1. Fr2LiYBr6 (space group Fm-3m): r²SCAN+rVV10 nearest-neighbour Li–Br distance 2.73 Å, nearest-neighbour Y–Br distance 2.78 Å, nearest-neighbour Fr–Br distance 3.90 Å
2. LaRu2Ga2B (space group P4/mmm): DFT (r2SCAN) nearest-neighbour Ru–B distance 2.10 Å, nearest-neighbour Ru–Ga distance 2.57 Å, nearest-neighbour La–B distance 2.81 Å
3. ZrNiPdAl (space group P-3m1): DFT (r2SCAN) nearest-neighbour Ni–Al distance 2.50 Å, nearest-neighbour Pd–Al distance 2.53 Å, nearest-neighbour Zr–Ni distance 2.60 Å
4. La4Se5S (space group Immm): r²SCAN+rVV10 nearest-neighbour La–Se distance 2.93 Å, nearest-neighbour La–S distance 2.96 Å
5. RbPu(SO4)2 (space group P2/c): DFT (r2SCAN) nearest-neighbour S–O distance 1.45 Å, nearest-neighbour Pu–O distance 2.39 Å, nearest-neighbour Rb–O distance 2.99 Å
6. Pt2Ta9S6 (space group P-62m): DFT (r2SCAN) nearest-neighbour Ta–S distance 2.36 Å, nearest-neighbour Pt–Ta distance 2.62 Å
7. VRhAl2 (space group P4/mmm): DFT (r2SCAN) nearest-neighbour Rh–Al distance 2.56 Å, nearest-neighbour V–Al distance 2.72 Å
8. Mg3Pd4Sb (space group R-3m): DFT (r2SCAN) nearest-neighbour Mg–Pd distance 2.70 Å, nearest-neighbour Pd–Sb distance 2.78 Å
9. FrRb2Au3Sb2 (space group R-3m): r²SCAN+rVV10 nearest-neighbour Au–Sb distance 2.66 Å, smallest rubidium–rubidium separation d_min 3.52 Å, nearest-neighbour Fr–Au distance 4.11 Å
10. Hf2Pd9Au (space group P4/mmm): DFT (r2SCAN) nearest-neighbour Hf–Pd distance 2.74 Å, smallest palladium–palladium separation d_min 2.79 Å, nearest-neighbour Pd–Au distance 2.81 Å
11. BaNiRhGe2 (space group I-4m2): DFT (r2SCAN) nearest-neighbour Ni–Ge distance 2.39 Å, nearest-neighbour Rh–Ge distance 2.39 Å, nearest-neighbour Ba–Ge distance 3.44 Å
12. Ag2SbTe2Se (space group Cmc2_1): r²SCAN+rVV10 nearest-neighbour Sb–Se distance 2.56 Å, nearest-neighbour Ag–Se distance 2.59 Å, nearest-neighbour Ag–Te distance 2.74 Å
13. Li2AgOsCl8 (space group P-1): r²SCAN+rVV10 nearest-neighbour Os–Cl distance 2.30 Å, nearest-neighbour Li–Cl distance 2.33 Å, nearest-neighbour Ag–Cl distance 2.45 Å
14. Y2CoPd (space group P4/mmm): DFT (r2SCAN) nearest-neighbour Y–Co distance 2.95 Å, nearest-neighbour Y–Pd distance 3.02 Å
15. SrIr2As2 (space group I4/mmm): DFT (r2SCAN) nearest-neighbour Ir–As distance 2.49 Å, nearest-neighbour Sr–As distance 3.27 Å
16. BaAgInF6 (space group P312): DFT (r2SCAN) nearest-neighbour In–F distance 2.08 Å, nearest-neighbour Ag–F distance 2.44 Å, nearest-neighbour Ba–F distance 2.61 Å
17. Na2Al2Se3S (space group C2): r²SCAN+rVV10 nearest-neighbour Al–S distance 2.25 Å, nearest-neighbour Al–Se distance 2.38 Å, nearest-neighbour Na–S distance 2.77 Å
18. Rb3BaNi2F9 (space group P-3m1): r²SCAN+U nearest-neighbour Ni–F distance 1.98 Å, nearest-neighbour Ba–F distance 2.53 Å, nearest-neighbour Rb–F distance 2.82 Å
19. half-Heusler ZrCoSn: DFT (r2SCAN) nearest-neighbour Co–Sn distance 2.67 Å, nearest-neighbour Zr–Co distance 2.67 Å
20. Cs6IBr5 (space group C2/m): r²SCAN+rVV10 nearest-neighbour Cs–Br distance 3.55 Å, nearest-neighbour Cs–I distance 3.76 Å
21. PbNiUO6 (space group P312): r²SCAN+U nearest-neighbour Ni–O distance 2.07 Å, nearest-neighbour U–O distance 2.08 Å, nearest-neighbour Pb–O distance 2.19 Å
22. K3Tl2O4 (space group C2/c): DFT (r2SCAN) nearest-neighbour Tl–O distance 2.21 Å, nearest-neighbour K–O distance 2.63 Å
23. CuCdF5 (space group P-1): DFT (r2SCAN) nearest-neighbour Cu–F distance 1.85 Å, nearest-neighbour Cd–F distance 2.14 Å
24. Tl3Nd2AcTe6 (space group C2/m): r²SCAN+rVV10 nearest-neighbour Nd–Te distance 3.18 Å, nearest-neighbour Ac–Te distance 3.30 Å, nearest-neighbour Tl–Te distance 3.40 Å